Computed values

Q: What does ωB97M-V//r²SCAN+rVV10 give for TiCl4 adsorbed on a full inhibitor layer of acetylacetone (enol) (bound by Hacac + OH* → C5H7O2* + H2O; 2.0 per nm²) on a-TiO2 with an OH site density of 4.1 sites/nm² (in-plane cell area 1.46 nm²) (remark: not checked against measurements; one patch of a glass that a learned potential made)?
A: The molecular adsorption energy (negative if bound) is -1.25 eV.

Q: What does transition-state theory on r²SCAN+rVV10 give for the reaction [C4H9S]* + CoCp2 → C5H5* + [C4H9S]Co(C5H5) (CoCp2 = bis(cyclopentadienyl)cobalt) at a full inhibitor layer of butanethiol (bound by BuSH → C4H9S* + ½ H2; 5.7 per nm²) on clean (0001) facet of Ru (1.57 nm² supercell, gas pressure 10 Pa) (remark: not checked against measurements; from a constrained structure, not a true saddle; the final products' energy is unknown; with estimated vibrations)?
A: The log10 of the site-normalized net reaction rate in s⁻¹ at 150 °C, with competing channels neglected is -61.3, the log10 of the site-normalized net reaction rate in s⁻¹ at 250 °C, with competing channels neglected is -49.8 and the log10 of the site-normalized net reaction rate in s⁻¹ at 350 °C, with competing channels neglected is -41.9.

Q: What does r²SCAN+rVV10 give for the reaction [C3H4F3S]* + HfCl4 → Cl* + [C3H4F3S]HfCl3 at a full inhibitor layer of CF3C2H4SH (bound by CF3C2H4SH → C3H4SF3* + ½ H2; 6.1 per nm²) on clean (111) facet of Cu (in-plane cell area 1.48 nm²) (remark: not checked against measurements; a higher saddle may lie on the way; a surface atom is drawn up, over an unknown barrier; an inhibitor lifts off the surface, over an unknown barrier; from a constrained structure, not a true saddle; the products lie above the transition state)?
A: The TS energy relative to separated reactants is 2.40 eV.

Task: estimate the optB88-vdW//r²SCAN+rVV10 result for bis(acetylacetonato)dioxomolybdenum adsorbed on a full inhibitor layer of aniline (bound by aniline → C6H6N* + ½ H2; 4.5 per nm²), less one molecule per cell, on pristine TiN(100) (in-plane cell area 1.78 nm²) (remark: not checked against measurements; it binds more strongly between the inhibitors; its electronic state is in doubt).
Answer: molecular adsorption energy (negative if bound) -1.13 eV